Compound & Space group & Method & Result \\
\hline
monoclinic Ag3GeI2F6 & C2/m & DFT (r2SCAN) & Fermi-level density of states g(E_F) in the presence of SOC 0.47 per eV per atom \\
rhombohedral KTmS2 & R-3m & r2SCAN shifted to the HSE06 gap & n_∞ 2.13; optical dielectric constant 4.53; refractive index at 589 nm 2.22; birefringence in the long-wavelength limit 0.093; birefringence at 589 nm 0.116; Abbe number V_d 17 \\
cubic PbHg3F8 & Pm-3m & DFT (r2SCAN) & lead 6s occupation number per atom 1.9; occupied Pb 6s band centre relative to the VBM -4.30 eV; lead 6p occupation number per atom 0.7; occupied Pb 6p band centre relative to the VBM -3.58 eV; mercury 5d occupation number per atom 9.9; occupied Hg 5d band centre relative to the VBM -4.45 eV \\
cubic KBaGdWO6 & F-43m & DFT (r2SCAN) & enthalpy of formation -2.95 eV/atom \\
monoclinic Zr2Au4Zn3 & C2/m & DFT (r2SCAN) & volume-normalised absorption cross-section of a small spherical particle in water over 400–700 nm 15 μm²/μm³; volume-normalised absorption cross-section of a small spherical particle in water over 700–1350 nm 5.3 μm²/μm³ \\
hexagonal YAu2Ga & P63/mmc & DFT (r2SCAN) & yttrium 4d occupation number per atom 2.1; occupied Y 4d band center relative to the Fermi level -3.12 eV; gold 5d occupation number per atom 9.6; occupied Au 5d band center relative to the Fermi level -5.27 eV; gallium 4s occupation number per atom 1.3; occupied Ga 4s band center relative to the Fermi level -6.79 eV \\
hexagonal Zr3Ni2RhAl3 & P-62m & DFT (r2SCAN) & V_zz at the Zr nucleus 2.27 ×10²¹ V/m²; EFG asymmetry parameter η at the Zr site 0.48; Zr quadrupolar coupling constant C_Q (absolute value) 9.68 MHz; highest pure quadrupole resonance frequency of zirconium 2.79 MHz; V_zz at the Ni nucleus 5.91 ×10²¹ V/m²; EFG asymmetry parameter η at the Ni site 0.00 \\
AuS & C2/m & r2SCAN+rVV10 & E_above_hull 0.0 meV/atom; cohesion energy 3.53 eV/atom; crystallographic density D_x 8.82 g/cc; ΔE_f with SOC -0.091 eV/atom \\